Computed values

With HSE06, we obtain for cubic RbBiF6 (rubidium hexafluorobismuthate) (space group No. 225) a calculated electronic band gap of 5.92 eV. Calculations on monoclinic Hg2AuTe2F (space group No. 4) with HSE06 yield a calculated electronic band gap of 1.92 eV. Calculations on Pb2Sb2Te5 (space group P-3m1) with r2SCAN yield a calculated electronic band gap of 0.00 eV. Calculations on rhombohedral La2PI (space group No. 166) with r2SCAN+rVV10 yield a calculated electronic band gap of 0.00 eV.